Simulation summary

Q: What does r2SCAN+U give for Mn₈Ca₅Sr₃O₂₃ (Pm)?
A: The nearest neighbours (Mn–O) is 1.85 Å, the nearest neighbours (Ca–O) is 2.37 Å and the nearest neighbours (Sr–O) is 2.46 Å.

Q: What does r2SCAN give for AlCuLa (P2₁/c)?
A: The states at the Fermi level is 0.74 per eV per atom.

Task: estimate the r2SCAN shifted to the HSE06 gap result for Al₂Cu₂Se₃S (C2).
Answer: calculated onset above band gap 0.18 eV, onset of direct absorption at 10 per μm 3.73 eV, direct absorption at 589 nm 0.00 per μm and efficiency of an ideal solar cell 0.5 μm thick by direct absorption 9.9 %

Task: estimate the r2SCAN result for Zn₃Ni₂Ti₃ (P-62m).
Answer: interband ε2 (3 eV) 17 and interband ε2 (5 eV) 7.4

Q: What does r2SCAN+rVV10 give for CdBiO₂At (P2₁/m)?
A: The electron density of states mass is 0.52 m_e, the effective density of conduction states at 300 K is 9.4e+18 per cm³, the distance to the next conduction band is 1.44 eV, the hole mass is 1.1 m_e, the hole density of states mass is 2.3 m_e and the effective density of valence states at 300 K is 8.8e+19 per cm³.

Task: estimate the r2SCAN result for Ru₅MoNb₂B₂ (P4/mbm).
Answer: field gradient Vzz (Nb) -5.72 ×10²¹ V/m², field gradient's asymmetry (Nb) 0.63, quadrupole coupling size (Nb) 44.3 MHz, highest NQR line (Nb) 7.14 MHz, field gradient Vzz (Mo) -7.05 ×10²¹ V/m² and field gradient's asymmetry (Mo) 0.00

Q: What does r2SCAN give for Pd₅La₃Ge (Imma)?
A: The mean interband ε2 from 800 to 2500 nm is 36.

Task: estimate the r2SCAN result for TiLi₂NaF₈ (P2/m).
Answer: mean Bader charge (Na) 0.92 e, mean Bader charge (Li) 0.92 e, mean Bader charge (Ti) 2.56 e and mean Bader charge (F) -0.67 e

Q: What does r2SCAN give for VSrSeO₆ (P-31c)?
A: The hole mass (in the ab plane) is 3.5 m_e.

Task: estimate the r2SCAN result for Zn₂Au₃Mn (P4/mmm).
Answer: absorption of a small sphere in water (400 to 700 nm) 21 μm²/μm³ and absorption of a small sphere in water (700 to 1350 nm) 2.0 μm²/μm³

Q: What does r2SCAN give for Ga₄Ir₂RuLa (R-3m)?
A: The colour CIELAB (L*) is 73, the colour CIELAB (a*) is 2, the colour CIELAB (b*) is -3 and the colour CIELAB (C*) is 3.

Q: What does r2SCAN+U give for FeCrTeO6 (P42nm)?
A: The sizes of spin moments (with spin-orbit coupling, Fe) is 4.01 μB, the sizes of spin moments (with spin-orbit coupling, Cr) is 2.40 μB and the net spin moment (with spin-orbit coupling) is 2.00 μB per formula unit.

Q: What does r2SCAN give for Zn₂AuNb (P4/mmm)?
A: The absorption of a small sphere in water (400 to 700 nm) is 16 μm²/μm³ and the absorption of a small sphere in water (700 to 1350 nm) is 5.3 μm²/μm³.

Task: estimate the r2SCAN result for TlCa₇Li₂N₂ (Cmmm).
Answer: volume 26.1 Å³ per atom

Q: What does r2SCAN+U give for Li5MnCl8 (Cmmm)?
A: The energy above hull is 4 meV/atom and the density is 2.30 g/cm³.

Q: What does r2SCAN give for Zn₄Pt₄Ca (P4₂/nmc)?
A: The resistivity times mean free path along worst axis is 23.7 ×10⁻¹⁶ Ω m².

Q: What does HSE06 give for CrSe₃ (P2₁/m)?
A: The calculated band gap is 0.34 eV.

Q: What does r2SCAN give for Al₄Pt₄Sr₃ (I-43m)?
A: The nearest neighbours (Pt–Al) is 2.50 Å and the nearest neighbours (Sr–Pt) is 3.22 Å.

Task: estimate the r2SCAN result for NbTaTi₂ (P4/mmm).
Answer: field gradient Vzz (Ti) 0.11 ×10²¹ V/m², field gradient's asymmetry (Ti) 0.00, quadrupole coupling size (Ti) 0.631 MHz, highest NQR line (Ti) 0.135 MHz, field gradient Vzz (Ta) 3.08 ×10²¹ V/m² and field gradient's asymmetry (Ta) 0.00

Q: What does r2SCAN+rVV10 give for ThHgBa₂S₅ (Cmc2₁)?
A: The calculated least direct gap is 1.86 eV and the calculated band gap with spin-orbit coupling is 1.80 eV.

Q: What does r2SCAN give for Al₃Pt (Cmcm)?
A: The unscreened plasma energy of free electrons is 5.38 eV, the least unscreened plasma energy over polarisations is 4.54 eV, the lowest plasmon is 18.20 eV, the plasmonic quality −ε1/ε2 at 633 nm is 0.16, the sunlight absorbed by an opaque piece is 38 % and the daylight through a 10 nm film is 19 %.

Task: estimate the r2SCAN result for La2W3Si4 (P21/c).
Answer: field gradient Vzz (La) 13.7 ×10²¹ V/m², field gradient's asymmetry (La) 0.42, quadrupole coupling size (La) 68.3 MHz and highest NQR line (La) 14.4 MHz

Q: What does r2SCAN give for InPdSb (F-43m) (remark: metallic, and in good metals electrons carry most of the heat)?
A: The bulk over shear modulus is 3.86, the longitudinal sound speed is 3.83 km/s, the transverse sound speed is 1.68 km/s, the mean sound speed is 1.90 km/s, the Debye temperature is 200 K and the minimum lattice thermal conductivity is 0.50 W/(m K).

Q: What does r2SCAN give for InPt₄B (C2/c)?
A: The field gradient Vzz (In) is -11.8 ×10²¹ V/m², the field gradient's asymmetry (In) is 0.17, the quadrupole coupling size (In) is 220 MHz, the highest NQR line (In) is 36.6 MHz, the field gradient Vzz (B) is 0.47 ×10²¹ V/m² and the field gradient's asymmetry (B) is 0.35.